First-principles data

At the r²SCAN+rVV10 level, CsCr5Te8 in C2/m, No. 12 shows an average Bader volume of Cs of 37.0 Å³, an average Bader volume of Cr of 12.3 Å³ and an average Bader volume of Te of 35.8 Å³.
At the r²SCAN level, BaZn9Al4 in I4/mcm shows an average Bader volume of Ba of 25.8 Å³, an average Bader volume of Zn of 17.5 Å³ and an average Bader volume of Al of 13.7 Å³.
At the r²SCAN level, La2Au3Zn in Fmmm, No. 69 shows an average Bader volume of La of 22.1 Å³, an average Bader volume of Au of 27.0 Å³ and an average Bader volume of Zn of 17.8 Å³.
According to r²SCAN, TiV6Ga in Amm2, No. 38 has an average Bader volume of Ti of 11.4 Å³, an average Bader volume of V of 13.8 Å³ and an average Bader volume of Ga of 18.6 Å³.
At the r²SCAN level, Sc5CoRh4 in P4/mmm, No. 123 shows an average Bader volume of Sc of 10.2 Å³, an average Bader volume of Co of 20.2 Å³ and an average Bader volume of Rh of 23.0 Å³.
At the r²SCAN+rVV10 level, C6H14N2O10 in P-1, No. 2 shows an average Bader volume of C of 6.1 Å³, an average Bader volume of H of 3.2 Å³, an average Bader volume of O of 15.8 Å³ and an average Bader volume of N of 6.8 Å³.
At the r²SCAN+U level, Ac2NiMnO6 in C2/m, No. 12 shows an average Bader volume of Ni of 7.9 Å³, an average Bader volume of Mn of 6.5 Å³, an average Bader volume of Ac of 19.5 Å³ and an average Bader volume of O of 11.3 Å³.
According to r²SCAN, AgAu5Si in P4/mmm, No. 123 has an average Bader volume of Ag of 15.5 Å³, an average Bader volume of Au of 19.4 Å³ and an average Bader volume of Si of 10.3 Å³.